[GGA-PBEsol] NaHg7 in Fm-3m: logarithmic average phonon frequency ω_log = 3.0 meV, λL (clean limit) = 56 nm, clean-limit coherence length = 174 nm, superconducting gap variation over the Fermi surface = 34 %, λ × mean-squared phonon energy = 23 meV²